Calculated properties

HSE06@PBE gives ordered K₀.₅Li₀.₅NbO₃ [C2, monoclinic] a calculated smallest direct gap of 5.687 eV.